When Ba$_2$MgBi$_2$ intermetallic (Cmc2$_1$, orthorhombic) is calculated with r2SCAN+D4+SOC, the average electron effective mass is 0.11 m_e.
We ran LDA on a 2D sheet of Mo$_2$S$_2$SeTe (C2/m, monoclinic) (3 monolayers) and found that its average electron effective mass is 0.59 m_e.
We ran vdW-DF-cx on SrLi$_2$AsH (Cmcm, orthorhombic) and found that its average electron effective mass is 0.74 m_e.
We ran HSE03 on BeOsSi (I4mm) and found that its average electron effective mass is 0.52 m_e.
We ran LDA on a 2D sheet of C$_3$NH$_5$Br (P-1, triclinic) (2 monolayers) (remark: doubtful) and found that its average electron effective mass is 2.79 m_e.
When Bi4TeS5 (Pmn21) is calculated with r2SCAN+D3(BJ), the average electron effective mass is 0.29 m_e.
We ran r2SCAN+rVV10 on MoPt2SeS4Te (P1) (remark: doubtful: the gap is so narrow that the bands may be inverted) and found that its average electron effective mass is 0.29 m_e.
We ran PBEsol on Sc2InN3 (I4/mmm) and found that its average electron effective mass is 0.28 m_e.
We ran TASK on Al4GaInP6 (P1, #1) (remark: doubtful) and found that its average electron effective mass is 0.34 m_e.
We ran r2SCAN on GaIn$_4$P$_2$As$_3$ (C2, monoclinic) and found that its average electron effective mass is 0.04 m_e.
When RbCl$_2$F (Cm, monoclinic) is calculated with r2SCAN, the average electron effective mass is 1.21 m_e.
We ran PBEsol on Pb$_3$TeSeBr$_2$ (P-1, triclinic) and found that its average electron effective mass is 0.25 m_e.